{"compound": "interstitial O in amorphous In-Ga-Zn oxide (In:Ga:Zn = 10:1:1)", "method": "DD-PBE0", "remark": "a learned potential made the glass; not checked against measurements, and a related check on crystals missed", "standard deviation over sites of the transition level (0/-2) [eV]": 0.17, "standard deviation over sites of the transition level above valence band (0/-2) [eV]": 0.16}
{"compound": "interstitial H in amorphous InGaZnO4", "system": "168-atom sample no. 4, Fermi level at the conduction band minimum, against ½H2", "method": "HSE06 (relaxed in HSE06)", "remark": "a learned potential made the glass; not checked against measurements", "formation energy at the most stable site (charge +1) [eV]": -1.08, "formation energy at the most stable site (charge -1, counting only the hydride at -1) [eV]": 0.64}
{"compound": "3C-SiC (space group F-43m) doped with 3.0×10²¹ cm⁻³ Sb occupying 6.25% of the C sites", "system": "periodic charge-neutral doping, pristine r2SCAN lattice constants, SOC not included", "method": "DFT (r2SCAN)", "remark": "the same calculation in HSE06 missed its lab check; the Fermi level is uncertain", "Fermi level above the valence band edge [eV]": 1.549}
{"compound": "monoclinic zirconium oxide", "system": "V(Zr) center, total spin moment of 0 μB in the -2 charge state and 1 μB in the -3 charge state, with a metastable structure in the -3 charge state", "method": "HISS", "remark": "one charge is never the lowest (negative U); a lower electronic state was found; the carrier changes its orbital on the way; one vibration describes it poorly; the host also self-traps holes; from an extrapolated curve; such barriers missed their lab check, and real ones can be far lower", "Marcus capture barrier (hole capture at charge -3) [eV]": 0.13}
{"compound": "gaseous CH3F", "method": "ωB97X-D3(BJ)", "dipole moment [D]": 1.96}
{"compound": "α-Si3N4", "space_group": "P31c", "system": "interstitial Mn", "method": "r2SCAN with HSE06 band edges", "remark": "a lower state may be missing; less sure for a partly filled d or f shell; an unsure finite-size correction; the host's gap may be too narrow", "transition level above valence band (0/-4) [eV]": 5.35, "transition level below conduction band (0/-4) [eV]": 0.78}
{"compound": "second intermediate formed during Si–N scission of the Si3N4 model cluster Si(NHSiH₃)₂F-NHSiH₃ by OH⁻ in water", "system": "3 further explicit waters, etchant at 1 mol/L, associative path; at this point: adduct", "method": "B3LYP-D4/C-PCM", "Si-N distance (bond to the leaving group) [Å]": 2.055, "Si-O distance (new bond) [Å]": 1.653, "angle between the new bond and the bond to the leaving group [degrees]": 92}
{"compound": "H-terminated Si(111)", "system": "neutral Bi atom on Si's site, surface supercell of 1.15 nm²", "method": "HSE06-D3(BJ)//r2SCAN+rVV10", "remark": "r2SCAN+rVV10 missed its lab check", "segregation energy from the eighth atomic layer to the top atomic layer (negative if favourable) [eV]": 0.60, "segregation energy from the eighth atomic layer to the second atomic layer (negative if favourable) [eV]": 0.17, "segregation energy from the eighth atomic layer to the third atomic layer (negative if favourable) [eV]": 0.02, "segregation energy from the eighth atomic layer to the fourth atomic layer (negative if favourable) [eV]": 0.01, "segregation energy from the eighth atomic layer to the top atomic layer, with that site's H gone to the gas as ½ H2 (negative if favourable) [eV]": -1.28}